Simulation summary

formula & space group & case & method & result \\
\hline
BaPt$_2$S$_3$ & P4$_1$2$_1$2, no. 92 & temperature: 300 & Boltzmann equation in the hybrid HSE06 & mean phonon thermal conductivity at 300 K from Boltzmann transport with the HSE06 hybrid functional 1.19 W/(m K); smallest principal value of the HSE06 BTE lattice thermal conductivity tensor at 300 K 0.98 W/(m K); HSE06 Boltzmann-transport lattice thermal conductivity anisotropy (highest/lowest direction) at 300 K 1.31; average fractional linewidth Γ/ω at T = 300 K from the HSE06 phonon BTE 3.82 %; relative coherence contribution to the lattice thermal conductivity at 300 K (BTE, HSE06) 23.21 % \\
TiSiO4 & Cmcm & (112) surface & r2SCAN meta-GGA & IP 7.4 eV \\